Calculated properties

Formula  Symmetry  System  Theory  Remark  Result
polar orthorhombic Hf0.5Zr0.5O2 (space group Pca2_1) with 12.5% of the cations replaced by Sc and 6.25% by W  -  at zero stress, single quasirandom Hf13Zr13Sc4W2O64 supercell without domain walls, tensor axes: 1 long axis, 3 along P (P = 0 in fluorite)  DFT-r2SCAN  not checked against measurements  piezoelectric coefficient e33 -1.71 C/m²; piezoelectric coefficient e31 -2.70 C/m²; piezoelectric coefficient e32 -1.91 C/m²; piezoelectric coefficient e15 -0.49 C/m²; piezoelectric coefficient e24 0.55 C/m²
reactant complex of the gas-phase reaction Mo(cyclo[CH2CHCHCHCHCHCH])(CO)2 + Si(OH)(OSiH3)3 → MoH(OSi(OSiH3)3)(cyclo[CH2CHCHCHCHCHCH])(CO)2  -  singlet; second reactant: a molecular model of a lone silanol; surface modeled: silica  ωB97X-D3(BJ)  -  Mayer bond order of the additional C–Si bond between the two reactants 0.14; Hirshfeld charge of the first reactant fragment 0.28 e
rutile GeO2 (P42/mnm) doped with Sb on 2.08% of the Ge sites (7.5×10²⁰ cm⁻³)  -  periodic charge-neutral doping, pristine r2SCAN lattice constants, SOC not included  TASK on r2SCAN geometries  not checked against measurements  carrier group velocity at the Fermi surface divided by that of the pristine host band, corrected for the array's zone folding 0.98; spectral weight retained by the unfolded band at E_F 91 %; relative Sb weight in the band's Fermi-surface states 7.2 %; Fermi-surface band character from the original atom on the dopant site, before substitution 1.2 %
amorphous multicomponent oxide with In, Ga and Zn cations in a mole ratio of 2:1:3  -  O atom (bonded to 1 In and 2 Zn; to 1 In and 3 Zn without the defect; 3.16 Å from the defect) at an O vacancy holding one H (charge -1; as H on metal; the missing O was bonded to 3 In and 1 Zn; nearest metals In at 2.0 Å, In at 2.1 Å, Zn at 2.4 Å, Zn at 3.2 Å and Zn at 3.2 Å)  DFT-r2SCAN  not checked against measurements; a learned potential made the glass; it may ionize in a larger cell; metals trap two of the electrons, and in HSE06 such forms are almost never as stable as charge +1; includes a lasting rearrangement of the glass; without the cell's charged background, about 0.2 eV higher per unit of positive charge; with the core hole its sign may differ  initial-state ΔBE(O 1s) vs. the O mean in the defect-free film -0.62 eV; O 1s binding energy shift in the initial-state approximation, relative to the same atom without the defect -0.48 eV
gaseous PO2F  -  name: fluorodioxophosphorus  binary-encounter-Bethe (BEB) theory on G0W0 levels//ωB97X-D3(BJ)  not checked against measurements  total cross section for ionization by electron impact at 15 eV 0.143 Å²; total cross section for ionization by electron impact at 20 eV 1.12 Å²; total cross section for ionization by electron impact at 30 eV 3.11 Å²; total cross section for ionization by electron impact at 50 eV 5.23 Å²; total cross section for ionization by electron impact at 70 eV 6.05 Å²; total cross section for ionization by electron impact at 100 eV 6.34 Å²
Al(iPr-amd)Cl adsorbed on Al-terminated Ni2Al3(10-11)  -  iPr-amd: N,N'-diisopropylacetamidinate  rev-vdW-DF2  -  work function change upon adsorption at one adsorbate per 1.93 nm² -0.13 eV; highest harmonic vibrational frequency of the adsorbate 3048 cm^-1
Mn monomer on Mg(0001)  -  -  r2SCAN+rVV10  -  closest Mg separation at the energetically most favourable adsorption site 2.86 Å; z_ad − z_top(clean) at the lowest-energy site 2.05 Å; magnitude of the Hirshfeld atomic spin population N↑ − N↓ of the adatom at the minimum-energy site 5.01 μB
antimonselite (diantimony triselenide)  -  P-for-Se substitution, Wyckoff position 4c, coordinated by 3 Sb at an average distance of 2.87 Å  DD-RSH-CAM  this method missed its lab check  (-/+) level relative to the valence band maximum 0.61 eV; (-/+) level's depth below the conduction band minimum 0.76 eV
RhSi  Pnma  Re on Rh's site  DFT-r2SCAN  not checked against measurements  solution energy of Re relative to bulk Re and bulk Rh 1.64 eV
aluminium nitride  -  Hf–vacancy defect pair (Hf_Al–V_N), charge -1, spin 1/2, about C1 symmetry, nucleus: N with 4 Al at 1.87 to 1.96 Å, 3.53 Å from the atom with the most spin, mean of 2 alike  DFT-HSE06  -  ¹⁴N isotropic hyperfine coupling constant 24.6 MHz; nitrogen-14 anisotropic hyperfine parameter (A∥ − a)/2 2.55 MHz; ¹⁴N NQCC -0.23 MHz; η_Q 0.89; Voronoi spin population of the atom 0.061 electrons; atomic s spin population ρ_s (PAW sphere) 0.009 electrons
gas-phase abstraction pathway from RhH(PF3)4 + Cl to Rh(PF3)4 + HCl  -  -  transition-state theory with Eckart tunneling on ωB97M-V//ωB97X-D3(BJ)  not checked against measurements; in ωB97M-V at 300 °C it's limited by collisions, so only an upper bound; overstated, as the saddle lies below the reactants  log₁₀[k_∞(100 °C)/(cm³ molec⁻¹ s⁻¹)] -9.4; log₁₀[k_∞(200 °C)/(cm³ molec⁻¹ s⁻¹)] -9.4; log₁₀[k_∞(300 °C)/(cm³ molec⁻¹ s⁻¹)] -9.3; log₁₀[k_∞(400 °C)/(cm³ molec⁻¹ s⁻¹)] -9.3
Si vacancy near the interface of a SiO2 layer on 4H-SiC(11-20)  -  2.3 Å into the 4H-SiC from interface 1, at a site bonded to 4 C, Fermi level at the VBM of 4H-SiC, against Si  HISS  one site in one model; the defect moves or rebonds away from this site; its rebonding leaves an atom further out short of a bond; not checked against measurements  E_f (q = +2) 3.66 eV; E_f (q = +1) 4.92 eV
prereaction complex for the ligand exchange ZrH2Cl2(g) + AlH3(g) → ZrH3Cl(g) + AlH2Cl(g)  -  total electron spin 0  PBE0-D3(BJ)//ωB97X-D3(BJ)  not checked against measurements  H_rel (298 K, separated reactants as zero) -186.2 kJ mol⁻¹
a single Ti adatom on bare MgO(100)  -  -  r2SCAN+rVV10  this method missed its lab check on metal adatoms  adsorption energy relative to the free atom (negative = bound) -1.529 eV
vapor-phase conversion of WH3F3 and BH3 into WH4F2 and BH2F by exchange of ligands  -  -  collision theory for hard spheres 5 Å across  not checked against measurements; no saddle was found, and the real rate may be far lower  log10 k_∞ at 100 °C (upper limit, k_∞ in cm³ molecule⁻¹ s⁻¹) -9.2; log10 k_∞ at 200 °C (upper limit, k_∞ in cm³ molecule⁻¹ s⁻¹) -9.2; log10 k_∞ at 300 °C (upper limit, k_∞ in cm³ molecule⁻¹ s⁻¹) -9.1; log10 k_∞ at 400 °C (upper limit, k_∞ in cm³ molecule⁻¹ s⁻¹) -9.1
In atom inserted into amorphous La2O3  -  in charge state +3, E_F = (E_VBM + E_CBM)/2, averaged over the most favourable site per cell  HSE06 on r2SCAN geometries  not checked against measurements; a learned potential made the glass; the glass settled further in some cells; this method may prefer other sites  solution energy with a gas-phase In atom as reference -2.47 eV